Computed values

[r2SCAN meta-GGA] molybdenum (Mo) (Im3̄m), decohesion at a (100) layer of iridium atoms substituting for molybdenum, Ir coverage 2.52 atoms nm⁻² or 1 per 4 primitive 1×1 cells, no net cell charge, cleavage through a 1.58 Å interlayer gap (remark: r2SCAN probably overstates the clean faces' magnetism): ideal work of separation (rigid, fully separated) = 6.995 J/m^2
[r2SCAN meta-GGA] Cd (P63/mmc), cleavage on the (0001) plane, cut between atomic planes 2.90 Å apart: unrelaxed separation energy at an opening displacement of 0.15 Å = 0.012 J/m^2, unrelaxed separation energy at an opening displacement of 0.3 Å = 0.042 J/m^2, unrelaxed separation energy at an opening displacement of 0.45 Å = 0.083 J/m^2, unrelaxed separation energy at an opening displacement of 0.6 Å = 0.128 J/m^2, unrelaxed separation energy at an opening displacement of 0.68 Å = 0.154 J/m^2, unrelaxed separation energy at an opening displacement of 0.8 Å = 0.192 J/m^2